HSE06 predicts that a gold–carbon defect pair (Au_Si–C_i) in c-Si (charge 0, spin 3/2, about Cs symmetry, nucleus: Si with 4 Si at 2.34 to 2.36 Å, 3.2 Å from the atom with the most spin, mean of 2 alike) (remark: a state with opposed spins is lower; the ground state is unsure; the isotropic part lacks core polarization) has an isotropic hyperfine constant a(²⁹Si) of -11.8 MHz and a b(²⁹Si) (A∥ = a + 2b) of -1.45 MHz.
HSE06 gives a carbon–vacancy defect pair (CSi–VSi) in 4H-SiC in #186 (4H polytype, charge -2, spin 1, on the hexagonal site of Si and the quasi-cubic site of Si, about C1 symmetry, nucleus: Si with 4 C at 1.83 to 1.93 Å, 3.53 Å from the atom with the most spin) (remark: the isotropic part lacks core polarization) an isotropic hyperfine constant a(²⁹Si) of 15.2 MHz and a b(²⁹Si) (A∥ = a + 2b) of 0.21 MHz.